Simulation summary

| Formula | Symmetry | System | measured | Functional | Remark | CBM depth below vacuum [eV] |
|---|---|---|---|---|---|---|
| SnGe2 | P3m1 | (11-20) surface, 4.3 Å film, hydrogen-capped | - | DFT (PBEsol) | - | 3.30 |
| cubic AlN | F-43m | (110) surface plane, 9.3 Å thick | AlN (phase not stated): electron affinity = 1.9 eV (clean surface, approximate) | DFT (PBEsol) | - | 3.11 |
| GaAlSeS | - | 2D sheet | - | DFT (PBEsol) | doubtful | 3.67 |
| ordered W0.5Mo0.5Se2 | C2/m | 2D sheet, 2 monolayers | - | HSE06@PBE | - | 3.49 |
| BaSeO3 | P2_1/m | (100) surface plane, 8.9 Å thick | - | DFT (PBEsol) | doubtful | 1.05 |
| Sb4SeTe5 | - | sheet | - | DFT (PBE) | - | 4.41 |
| FeSr2H6 | Fm-3m | (111) surface plane, 8.6 Å thick | - | DFT (PBEsol) | doubtful | 1.11 |
| In2GaAs2Sb | Imm2 | (010) surface, 19.6 Å film | - | DFT (PBEsol) | - | 4.39 |
| A-type Y2O3 | P-3m1 | (0001) surface, 5.9 Å film | Y2O3 (Ia-3): electron affinity = 1.84 eV | DFT (PBE) | - | 2.48 |
| 2H-ZnS | - | (10-10) surface plane, 9.8 Å thick | ZnS (zincblende, F-43m): electron affinity = 3.9 eV | HSE06@PBE | - | 3.27 |
| defect stannite ZnIn2Se4 | I-42m | (101) surface, 5.2 Å film | - | PBE+D3(BJ) | - | 4.82 |
| Ga4TeSe2S | P2/m | 2D sheet, 1-layer-thick film | - | PBE0@PBE | doubtful | 3.48 |
| GaAl5N6 | P31m | (10-10) surface plane, 14.1 Å thick | - | DFT (PBEsol) | - | 2.95 |
| CdSiN2 | R3m | (11-20) surface, 9.4 Å film | - | WC | - | 4.53 |
| Al2BAs3 | P3m1 | (11-20) surface plane, 7.6 Å thick | - | HSE06@PBE | - | 4.08 |
| HfSSe | P2/m | 2D sheet, 1-layer-thick film | - | DFT (PBEsol) | - | 5.24 |
| Al2GaIn2As5 | R3m | (11-20) surface plane, 8.4 Å thick | - | DFT-LDA | - | 4.08 |
| ordered AlP0.5As0.5 | P3m1 | (11-20) surface plane, 7.9 Å thick | - | HSEsol | - | 3.69 |
| galena (PbS) | - | (001) surface plane, 17.7 Å thick | PbS (Fm-3m): electron affinity = 4.6 eV (300 K) | PW91 | - | 3.37 |
| Sc2Te3 | R-3m | 2D sheet, 2 monolayers | - | PBE+D3(BJ) | - | 4.84 |
| In6Te3Se2S | - | 2D sheet | - | r2SCAN+D3(BJ) | doubtful | 4.07 |
| ordered Ga0.2Al0.8As | Cm | (010) surface plane, 4.0 Å thick | - | HSE06@PBE | - | 3.43 |
| wurtzite SiC | - | (10-10) surface plane, 5.3 Å slab, dangling bonds saturated with H | - | DFT (PBEsol) | - | 1.78 |
| AlSb | F-43m | (110) surface plane, 8.7 Å thick | electron affinity = 3.65 eV (single crystal, (110) face, photoelectric threshold minus gap) | r2SCAN+rVV10 | - | 4.22 |
| Mo2SSe3 | C2/m | sheet, 2 layers | - | rVV10 | - | 4.00 |
| Ga2InP2As | Imm2 | (100) surface plane, 6.1 Å thick | - | DFT (PBEsol) | - | 4.74 |
| BiSbTe3 | R3m | sheet, 1 layer | - | r2SCAN+D4 | doubtful | 4.18 |
| PdSeS | Pca2_1 | (010) surface plane, 5.9 Å thick | - | r2SCAN meta-GGA | - | 4.55 |
| GaB2N3 | Imm2 | (100) surface plane, 8.2 Å thick | - | HSE06@PBE | - | 3.24 |
| CaF2 | Pnma | (010) surface, 3.6 Å film | - | DFT (PBE) | - | 1.74 |
| MoSeTe | Pnma | 2D sheet, 3 monolayers | - | r2SCAN+D3(BJ)-ATM | - | 3.91 |
| NaAsF6 | - | (001) film, about 8 Å thick (on the ordered crystal's own axes), with H for the outermost F | - | DFT-LDA | - | 2.53 |